Simulation summary

With DFT (PBEsol), we obtain for the band of the O-H stretch of OH bonded to Si (2 modes per cell) at the reacting site before the step O-H* + O-Ru(C5H5)* → (O)2Ru* + CpH (earlier: RuCp2 binds at O-H and loses Cp as CpH) on amorphous SiO2 with 4.1 OH per nm² (1.5 nm² cell) (remark: not checked against measurements; one small patch, and a learned potential made the glass; rough, from few k-points) an infrared intensity (per cell, summed over both in-plane directions) of 170 km/mol.